Calculated properties

BN (space group F-43m), F migration by the vacancy mechanism, path: the lowest for long-range travel, on N's site, paired with a vacancy of N, charge +3; DFT (r2SCAN) (remark: the pair may not be bound; a rival form or path lies close; not checked against measurements); lowest eigenvalue of the saddle-point elastic dipole tensor relative to the orientation-averaged ground state (positive for lattice expansion) -8.9 eV; middle principal value of the elastic dipole difference between the transition state and the orientational average of the ground state, positive for expansion -1.6 eV; largest principal value of the saddle-point elastic dipole tensor relative to the orientationally averaged ground-state dipole tensor (positive for lattice expansion) 35.4 eV
rutile SnO2 (space group P42/mnm), N migration by the interstitial mechanism, path: the lowest for long-range travel along one line, charge +1; DFT (PBEsol) (remark: a change of spin could lower the barrier; a rival form or path lies close; the supercell may bias an open shell's anisotropy; not checked against measurements); lowest eigenvalue of the saddle-point elastic dipole tensor relative to the orientation-averaged ground state (positive for lattice expansion) -7.7 eV; middle principal value of the elastic dipole difference between the transition state and the orientational average of the ground state, positive for expansion -6.9 eV; largest principal value of the saddle-point elastic dipole tensor relative to the orientationally averaged ground-state dipole tensor (positive for lattice expansion) 0.5 eV